Computed values

Calculations on SrGePN3 in Pna21 with r2SCAN+rVV10 yield a net magnetization of 0.00 μ_B/atom.